r²SCAN+rVV10 gives the reaction SiHCl(g) → SiHCl* (addition to dangling bonds; the Si atom bridges the two sites) at the two atoms of one dimer (bare Ge and bare Ge) on 2×1 reconstruction of the clean Si(001) surface (surface cell area 2.36 nm²) a zero-point energy correction to the reaction energy from the separated reactants to the product of 0.10 eV.

PBEsol on HSE06 geometries gives substitutional arsenic on the oxygen site in monoclinic zirconia (charge +2, spin 1/2, on the O site with 3 Zr at a mean 2.09 Å, about C1 symmetry, nucleus: O with 3 Zr at 2.04 to 2.15 Å, 2.67 Å from the atom with the most spin) (remark: this charge is never the stable one) an a_iso(¹⁷O) of -11.5 MHz, a ¹⁷O dipolar hyperfine coupling T (A∥ = a_iso + 2T) of -6.07 MHz, an electric quadrupole interaction constant eQV_zz/h of O-17 of -0.72 MHz and a spin density integrated over the atom's Voronoi cell of 0.042 electrons.